First-principles data

r2SCAN gives La2IrO5 (I4/m) (+0.8% biaxial strain in the (100) plane) a lattice constant c of 5.745 angstrom, a crystal density of 7.647 g/cm3, a mean NN distance of 2.106 angstrom, a shortest Ir–neighbor distance in the first coordination shell of 1.929 angstrom, a longest Ir bond length in the first coordination shell of 1.936 angstrom and a lattice strain perpendicular to the (100) planes of -0.601 %.

r2SCAN predicts that LiTiPb2O6 (R3) (-1.5% uniaxial strain along [1-100]) has a lattice constant c of 14.77 angstrom, a crystal density of 7.477 g/cm3, a mean NN distance of 2.011 angstrom, a shortest Pb–neighbor distance in the first coordination shell of 2.133 angstrom, a longest Pb bond length in the first coordination shell of 2.363 angstrom and a mean lateral strain ε_lat of 0.565 %.

HSE06 gives Ga4Al2PSb5 (R3) (-3% biaxial strain in the (10-10) plane) a lattice constant c of 20.39 angstrom, a crystal density of 5.120 g/cm3, a mean NN distance of 2.505 angstrom, a shortest Sb–neighbor distance in the first coordination shell of 2.579 angstrom, a longest Sb bond length in the first coordination shell of 2.681 angstrom and a lattice strain perpendicular to the (10-10) planes of 1.926 %.

PBEsol gives PtAu2Cu4 (Cmmm) a lattice constant c of 2.726 angstrom, a crystal density of 14.36 g/cm3 and a mean NN distance of 2.575 angstrom.

r²SCAN+D3(BJ) gives ZrTeFI (R3m) (remark: doubtful) a lattice constant c of 22.52 angstrom.

r2SCAN gives Sr2TaO4 (I4/mmm) (+1.5% uniaxial strain along [100]) a lattice constant c of 12.61 angstrom, a crystal density of 6.749 g/cm3, a mean NN distance of 2.142 angstrom, a shortest O–neighbor distance in the first coordination shell of 2.007 angstrom, a longest O bond length in the first coordination shell of 2.045 angstrom and a mean lateral strain ε_lat of -0.290 %.

r2SCAN gives HfPd2In (P4/mmm) (+0.75% uniaxial strain along [100]) a lattice constant c of 6.378 angstrom, a crystal density of 11.59 g/cm3, a mean NN distance of 2.833 angstrom, a shortest In–neighbor distance in the first coordination shell of 2.946 angstrom, a longest In bond length in the first coordination shell of 3.392 angstrom and a mean lateral strain ε_lat of -0.303 %.

r2SCAN predicts that CdRuNi2C (P4/mmm) (+3% uniaxial strain along [100]) has a lattice constant c of 3.954 angstrom, a crystal density of 9.363 g/cm3, a mean NN distance of 2.115 angstrom, a shortest Cd–neighbor distance in the first coordination shell of 2.756 angstrom, a longest Cd bond length in the first coordination shell of 2.814 angstrom and a mean lateral strain ε_lat of -0.816 %.

r2SCAN gives Cu3AsS4 (I-42m) (+1.2% biaxial strain in the (100) plane) a lattice constant c of 10.60 angstrom, a crystal density of 4.474 g/cm3, a mean NN distance of 2.272 angstrom, a shortest S–neighbor distance in the first coordination shell of 2.263 angstrom, a longest S bond length in the first coordination shell of 2.304 angstrom and a lattice strain perpendicular to the (100) planes of -1.439 %. In experiments on unstrained Cu3AsS4 (famatinite, I-42m), a = 5.29, c = 10.465 Å. In experiments on unstrained Cu3AsS4 (luzonite, I-42m), the density is 4.4 g/cm³.

r2SCAN predicts that AlB2 (P6/mmm) (+1% uniaxial strain along [11-20]) (remark: doubtful: the k-mesh, or the interpolation on it, may be too coarse) has a lattice constant c of 3.268 angstrom, a shortest Al–neighbor distance in the first coordination shell of 2.376 angstrom and a mean lateral strain ε_lat of -0.069 %. Measurements on unstrained AlB2 (C32, P6/mmm) find a = 3.005, c = 3.257 Å.

PBEsol gives CrCo8 (I4/mmm) (+0.8% uniaxial strain along [100]) (remark: doubtful) a lattice constant c of 3.453 angstrom, a crystal density of 9.213 g/cm3, a mean NN distance of 2.452 angstrom, a shortest Co–neighbor distance in the first coordination shell of 2.451 angstrom, a longest Co bond length in the first coordination shell of 2.474 angstrom and a mean lateral strain ε_lat of -0.202 %.

r2SCAN gives PtPd2Cu9 (P4/mmm) (-1% uniaxial strain along [100]) a lattice constant c of 11.10 angstrom, a crystal density of 10.89 g/cm3, a mean NN distance of 2.594 angstrom, a shortest Pd–neighbor distance in the first coordination shell of 2.594 angstrom, a longest Pd bond length in the first coordination shell of 2.614 angstrom and a mean lateral strain ε_lat of 0.422 %.